DFT results

| Formula | Symmetry | System | Method | Remark | Result |
|---|---|---|---|---|---|
| bare (110) face of molybdenum | - | MoO2Cl2 adsorbed on a full inhibitor layer of butanal (bound by butanal → C4H7O* + ½ H2; 5.9 per nm²), less one molecule per cell,, 1.54 nm² supercell, gas pressure 10 Pa | transition-state theory on optB88-vdW//r²SCAN+rVV10 | not checked against measurements; the adsorbed precursor is ionized, so this holds only at about one per cell; with estimated vibrations | log10(equilibrium coverage) of the molecularly adsorbed species at 400 °C, as a fraction of sites and with reactions neglected -7.0 |
| gaseous tetrakis(ethylmethylamido)zirconium (Zr(NEtMe)4) | - | N atom (bonded to 2 C and Zr; one of 4 alike), molecule in isolation | PBEsol ΔSCF on r²SCAN+rVV10 geometries | its lab check passed, but lacked some of these elements | N 1s photoelectron peak position on a vacuum-referenced binding-energy scale calibrated with one experimental line 402.83 eV; N 1s chemical shift referenced to the nitrogen atom bonded to 3 H in the free NH3 molecule -2.69 eV |
| the first intermediate in the aqueous cleavage of the Si-O bond of Si(OSiH3)(OH)2-OSiH3 (a cluster model of SiO2) by two HF | - | 3 further explicit waters, etchant at 1 mol/L, its parts already together, associative path; at this point: adduct | ωB97M-V/SMD//B3LYP-D4 | - | Si-O Wiberg bond order (bond to the leaving group) 0.51; IAO partial charge of the central Si 1.91 e; IAO charge q(O) of the leaving atom -0.98 e; Wiberg bond index (WBI) for the new Si-F bond 0.48 |
| stepped (000-1) surface of 4H-SiC (bilayer step height), all other surface sites capped by H | - | reaction SiH2(g) → SiH2* (addition to dangling bonds; the Si atom bridges the two sites) at an atom of a step's edge and a top atom bonded to it (bare Si and bare C), surface cell area 2.62 nm² | r²SCAN+rVV10 | a structure isn't fully relaxed | ZPE correction to the reaction energy, separated reactants → product 0.18 eV |
| the aqueous equilibrium C2H5N4⁺ ⇌ C2H4N4 + H⁺ | - | ligand, in any protonation state: 3-amino-1,2,4-triazole | PBE0-D3(BJ)/SMD//B3LYP-D4 with no outer waters and a literature proton hydration energy | the same calculation in ωB97M-V/SMD missed its lab check; the method's mean absolute error on like measurements is 3.8 log units | acidity constant pK_a at 25 °C 5.2 |
| AlN | P6_3mc | Si substituting for Al at a mixed (a+c) threading dislocation, Burgers vector b = 1/3⟨11-23⟩, ξ ∥ [0001], glide plane (1-100), most stable core structure found, defect spacing of 10.0 Å along the dislocation line | r2SCAN | - | distance between silicon and its closest atom in the bulk, charge +1 1.77 Å; Löwdin charge of Si in the bulk, charge state +1 1.47 e |
| capture of a free electron by vapor-phase GaCl(OH2) with dissociation to GaCl⁻ + H2O | - | - | r²SCAN-D4//ωB97X-D3(BJ) | not checked against measurements | thermodynamic threshold energy at 0 K 0.00 eV |
| silicon–oxygen bond rupture in a cluster model of P2O5–SiO2 glass, Si(OH)3-OPO(OH)2, on reaction with HF in aqueous media | - | extra explicit waters: 3, etchant: 1 M, mechanism: associative | LC-ωPBE-D3(BJ)/SMD//B3LYP-D4 | this method missed its lab check | ΔG of the reactant complex vs. separated reactants (25 °C) -11.8 kJ/mol; first transition-state free energy with respect to infinitely separated reactants (silicon–fluorine bond formation and hydrogen transfer, 25 °C) 27.0 kJ/mol; free energy of the adduct intermediate relative to the isolated reactants at 25 °C -16.5 kJ/mol; ΔG‡(TS2) with respect to the separated reactants for Si–O bond scission at 25 °C -1.7 kJ/mol; G_rel of the product complex (25 °C, reference: infinitely separated reactants) -22.8 kJ/mol |
| rutile TiO2 with 1 Ti replaced by Ge in a supercell of 8 formula units | - | (001) layer biaxially strained by -2%, C2/m space group | r²SCAN+rVV10 | not checked against measurements | effective co-ordination number of germanium 6; maximum germanium offset with respect to its site in the ideal structure 0.00 Å; maximum oxygen offset with respect to its site in the ideal structure 0.06 Å |
| bare InP (110) substrate | - | surface In atom (bonded to 3 P, and to O of the adsorbate; 0.5 Å below the adsorbate-free surface's top heavy atom) beside intact adsorbed acetylacetone (enol), surface concentration Γ = 0.68 nm⁻² | r²SCAN ΔSCF on r²SCAN+rVV10 geometries | its lab check passed, but had no case like this | In 3d5/2 core-level shift with respect to the substrate line 0.16 eV; In 3d5/2 CLS in the initial-state approximation, relative to the substrate peak -0.10 eV; final-state term of ΔE_B(In 3d5/2) relative to the substrate peak 0.26 eV |
| HfCp(NMe2)3 adsorbed on Ru(0001), with a full layer of H in fcc hollows | - | adsorbed as the whole molecule, 0.99 per square nanometre | r²SCAN+rVV10 | not checked against measurements; at best metastable, as a reacted form is lower in r2SCAN+rVV10 | ΔE_ads (negative means binding) -1.05 eV |
| the gas-phase dissociative ionization e⁻ + SiFBr3 → SiFBr2⁺ + Br + 2 e⁻ | - | - | ωB97M-V//ωB97X-D3(BJ) | not checked against measurements | thermodynamic threshold energy at 0 K 11.75 eV |
| body-centered cubic W | - | V_W defect | RPBE | the same calculation in PBEsol missed its lab check | relaxation volume -5.8 Å3; slope of the defect formation energy versus biaxial strain in the (110) plane (tensile positive) 125 meV/%; strain derivative of the defect formation energy under uniaxial tension along [100] 48 meV/% |
| bare (111) face of copper | - | reaction Si2Cl6 → Si2Cl5* + Cl*, 0.88 nm² surface unit cell | r²SCAN+rVV10 | this method missed its lab check on barriers; a lower, reacted state exists | activation barrier from the adsorbed state 0.67 eV |
| alpha-quartz O2Si | - | Cr_Si defect, charge -1, spin 3/2, about C2 symmetry, nucleus: Cr with 4 O at 1.83 to 1.85 Å, part of the defect and with the most spin | HSE06 | transition-metal guests' couplings missed their lab check; the orbital term is left out, and may be large | ⁵³Cr isotropic HFCC a_iso 27.6 MHz; anisotropic hyperfine constant b of ⁵³Cr (A∥ = a + 2b) 4.40 MHz |
| diamond cubic Si | Fd-3m | (N_Si + Se_Si) complex, charge +1, atom: Si with 1 N at 1.83 Å and 3 Si at 2.35 to 2.43 Å, 1.8 Å from the defect | r²SCAN ΔSCF | such values missed their lab check; one k-point can split like atoms by about 0.3 eV; the frozen core may make Si's shifts 10 to 20% too large | Si 2p XPS chemical shift relative to the defect-free host 1.17 eV; initial-state component of the silicon 2p XPS chemical shift, referenced to the defect-free host 1.07 eV; screening contribution to the Si 2p binding-energy shift with respect to the pristine crystal 0.10 eV |
| thermal ALD of TiAl on Al-terminated γ-TiAl(110) from Ti(N(CH3)2)2Cl2, then AlCl3, then H2 | - | doses: 10 Pa for 2 s then 100 Pa for 10 s then 100 Pa for 10 s, with 5 s purges | a mean-field microkinetic model on rev-vdW-DF2 (worse than guessing on published processes) | this model missed its lab check; growth from the precursor alone may be false; the model has no sink for the precursor's carbon, so any that stays limits growth; saturation is unsure, as dense layers rebuild the surface; no growth of TiAl; that may be false, as this functional puts deposition too far uphill; not yet steady | net number of Al atoms deposited per unit area per cycle at 200 °C -0.0091 atoms/nm²; net number of Ti atoms deposited per unit area per cycle at 200 °C -0.013 atoms/nm² |
| coincidence interface of W(001) with TiN(001) | - | commensurate 8:9 interface supercell, rotated 45°, TiN strained -0.2%/-0.2% | r2SCAN | this method missed its lab check; an idealized interface; a lower structure may exist | adhesion energy 2.47 J m-2; work of separation for cleavage at the interface, each surface retaining its interfacial atoms 2.54 J m-2 |
| monoclinic HfO2 | P21/c | P on Hf's site, net spin 0 μB at charge +1 and 1 μB at charge 0, in a metastable form at charge +1 | HISS | one charge is never the lowest (negative U); the host also self-traps holes; such values missed their lab check | classical (Franck-Condon) emission energy for radiative hole capture at charge 0 0.65 eV |
| gas-phase dissociative electron attachment e⁻ + HfMeF2 → HfF2⁻ + CH3 | - | - | PBE0-D3(BJ)//ωB97X-D3(BJ) | not checked against measurements | thermodynamic threshold energy at 0 K 2.25 eV |
| amorphous In-Ga-Zn oxide (In:Ga:Zn = 3:1:1) | - | O atom (bonded to 2 Ga and 1 Zn; 2.60 Å from the defect) at an O vacancy (charge +2; the missing O was bonded to 2 In and 2 Zn; nearest metals Zn at 2.2 Å, In at 2.4 Å, In at 2.5 Å, Zn at 2.7 Å and Ga at 3.4 Å) | LAK on r²SCAN geometries | such values missed their lab check; a learned potential made the glass | ¹⁷O quadrupole coupling constant (C_Q) 5.35 MHz |
| glassy InGaZnO4 | - | In atom (bonded to 6 O; 3.56 Å from the defect) at an O vacancy holding one H (charge +1; as H on metal; the missing O was bonded to 1 In, 1 Ga and 2 Zn; nearest metals Ga at 2.0 Å, Zn at 2.2 Å, Zn at 2.4 Å, In at 3.0 Å and Ga at 3.1 Å) | r2SCAN | such values missed their lab check, which had only other elements; a learned potential made the glass | ¹¹⁵In C_Q -104 MHz; asymmetry parameter of the nuclear quadrupole interaction 0.58 |
| Ta(NH3)F3* → Ta(NH2)(HF)F2* on the N-terminated ε-TaN(10-11) surface | - | - | rev-vdW-DF2 | this method puts whole depositions too far uphill | ΔE_r (each adsorbed species calculated separately) 1.17 eV |
| gas-phase reaction Al(CH3CH(CH3)O)(CH3)2 + cyclo[OSiH2OSiH2OSiH2] → Al(OSiH2OSiH2OSiH2OCH(CH3)2)(CH3)2 | - | second reactant: a molecular model of a siloxane ring of three Si; surface modeled: silica | ωB97M-V//ωB97X-D3(BJ) | not checked against measurements; the new group bends back onto the metal, which a surface may not allow; the bond is only partly broken in the product | Δ_rH(298 K) -125.2 kJ/mol; ΔG_rxn (100 °C, 1 bar) -48.2 kJ/mol; ΔG_rxn (200 °C, 1 bar) -28.4 kJ/mol; ΔG_rxn (300 °C, 1 bar) -9.1 kJ/mol; ΔG_rxn (400 °C, 1 bar) 9.9 kJ/mol |
| attack by water, facilitated by aqueous H2PO4⁻, that cleaves the Si–N linkage of a Si(NH2)3-NHSiH3 cluster representing silicon nitride | - | extra explicit waters: 3, etchant: 1 M, mechanism: associative | r²SCAN-D4/SMD//B3LYP-D4 | this method missed its lab check; another path, with a much lower barrier, may be taken instead; ωB97M-V's Si-N barriers are far below those from measured etch rates | Gibbs free energy barrier at 25 °C (largest rise from the reactants or any preceding minimum) 33.6 kJ/mol; log₁₀(k_TST/s⁻¹) per bond (25 °C, [etchant] = 1 M) 6.9 |
| Bi⁺ + Br dissociation channel of isolated BiBr⁺ | - | - | ωB97M-V//ωB97X-D3(BJ) | not checked against measurements; an atom's spin-orbit lowering may be too small | dissociation energy at 0 K 1.78 eV |
| CoSi2 | Fm-3m | Cu_Si defect, rich limits from the elemental reference phases or the onset of spontaneous vacancy formation, neglecting secondary compound phases | optB86b-vdW on r²SCAN geometries | not checked against measurements | defect formation energy of dissolved Cu, Co-rich chemical potentials, bulk Cu reference 0.84 eV; defect formation energy of dissolved Cu, Si-rich chemical potentials, bulk Cu reference 1.51 eV |
| 2H-WSe2 | P63/mmc | Ru on W's site | DD-RSH-CAM | - | E_ZPL (electron capture, initial charge +1) 1.02 eV; relaxation energy for electron capture in charge state +1 0.17 eV; ⟨ħω⟩ (e⁻ capture, initial q = +1) 17 meV; lower-bound estimate of the Huang–Rhys parameter S for electron trapping in charge state +1 9.7; classical electron capture barrier ΔE_b (initial charge +1) 1.08 eV; emission peak energy for radiative electron capture in charge state +1 0.85 eV |
| dissociation of an isolated InH2(NiPr2) molecule into InH(NiPr2) and H⁻ upon capture of a free electron | - | - | r²SCAN-D4//ωB97X-D3(BJ) | not checked against measurements | thermodynamic threshold energy at 0 K 2.21 eV |
| aqueous cleavage of the Ge-Ge bond of GeH2(GeH3)-GeH3 (a cluster model of germanium) by F⁻ with NH4⁺ | - | reactants plus 3 explicit H2O, preformed etchant complex conc. 1 M, direct non-adduct route | r²SCAN-D4/SMD//B3LYP-D4 | this method missed its lab check; no saddle was found, so a constrained structure stands in for it | free energy of TS1 (forming Ge-F, breaking Ge-Ge) relative to isolated reactants at 25 °C 144.4 kJ/mol; Gibbs free energy change ΔG on going from the separated reactants to the second TS (Ge–O bond formation) at 25 °C 149.3 kJ/mol |
| La-doped wurtzite GaN with La on 8.33% of cation sites | - | zero external stress, single Ga44La4N48 SQS cell, concerted ferroelectric switching via layered hexagonal geometry | r²SCAN+rVV10 | this method missed its lab check; real films switch at far lower fields | E_c,int from the path's maximum slope, forward direction 36.0 MV/cm; intrinsic coercive field from the maximum slope of the switching path, backward 35.7 MV/cm |
| RhCl on Cl-precovered Rh(111) (6.0 Cl/nm²) | - | 1.01 nm² surface supercell | optB88-vdW//rev-vdW-DF2 | the same calculation in rev-vdW-DF2 missed its lab check on clean surfaces; an adsorbed state may be short-lived | E_f [reference phases: Rh(s), HCl(g), H2(g)] 0.87 eV; ΔE_ads relative to the clean surface (positive = weaker adsorption) 0.74 eV |